First-principles data

Within r²SCAN, Ga<sub>3</sub>Al<sub>3</sub>P<sub>4</sub>Bi<sub>2</sub> [Pmm2, no. 25] is found to have a lowest q = 0 optical phonon frequency ν<sub>opt</sub> (minus sign if imaginary) of 36.41 cm-1, a direction-averaged lattice contribution to the thermal conductivity at 300 K of 15.27 W m⁻¹ K⁻¹ and a mean κ<sub>lat</sub> of the monoisotopic crystal at T = 300 K of 15.38 W m⁻¹ K⁻¹. Within HISS+SOC, Cs<sub>2</sub>Li<sub>4</sub>Br<sub>5</sub>Cl [I-42m, no. 121] is found to have a polycrystalline longitudinal sound velocity of 3.017 km s⁻¹, a polycrystalline transverse sound velocity of 1.632 km s⁻¹ and a Debye temperature Θ<sub>D</sub> from the average sound velocity of 176.7 K. Within HSE06, CsAuHgTe2 [Cmme] is found to have a cell volume per atom of 39 A^3/atom. NbTi2InB [P4/mmm] was studied in PET-OMat-S (machine-learned potential), where its polycrystalline shear modulus in the Voigt-Reuss-Hill approximation equals 67.98 GPa, its E<sub>VRH</sub> equals 174.8 GPa, its second-order elastic constant C<sub>11</sub> equals 247.1 GPa, its second-order elastic constant C<sub>12</sub> equals 73.12 GPa, its second-order elastic constant C<sub>13</sub> equals 76.69 GPa and its second-order elastic constant C<sub>33</sub> equals 278.6 GPa. BiTaO<sub>4</sub> [I4<sub>1</sub>/a, no. 88] was studied in HISS (remark: without LO-TO splitting), where its highest phonon wavenumber at q = 0 (without LO–TO splitting) equals 844 cm-1. LaMg<sub>4</sub>Ge<sub>3</sub> [P4/mmm, no. 123] was studied in r²SCAN (remark: without LO-TO splitting), where its highest phonon wavenumber at q = 0 (without LO–TO splitting) equals 305 cm-1. SiSn [Pnnm, no. 58] was studied in LDA, where its E<sub>f</sub> equals 0.1 eV atom⁻¹. Within MACE-MPA-0 (machine-learned potential), Rh<sub>3</sub>PtGa<sub>2</sub> [P2/m, no. 10] ((001) biaxial strain, ε = +1%) (remark: without LO-TO splitting) is found to have a highest phonon wavenumber at q = 0 (without LO–TO splitting) of 218 cm-1. ScSbO4 [P21/c] was studied in G0W0+BSE, where its n<sub>BSE</sub>(589 nm) equals 1.977. HfPbSe<sub>3</sub>Te [P3m1, no. 156] ((0001) biaxial strain, ε = +1.6%) was studied in r²SCAN+rVV10, where its density of states N(E) averaged over approximately E<sub>F</sub> ± 0.2 eV equals 0.172 states/eV per atom, its strain energy equals 4.563 meV atom⁻¹ and its ⟨σ<sub>∥</sub>⟩ (tension positive) equals 1.614 GPa. Within r²SCAN+SOC, HfV3P2 [I4mm] (+0.75% biaxial strain in the (110) plane) is found to have a cell volume per atom of 14 A^3/atom. Within r²SCAN+D3(BJ), Sr<sub>3</sub>Bi<sub>2</sub>Se<sub>6</sub> [R-3m, no. 166] (uniaxially strained by -0.5% along [1-100]) (remark: without LO-TO splitting) is found to have a highest phonon wavenumber at q = 0 (without LO–TO splitting) of 204 cm-1.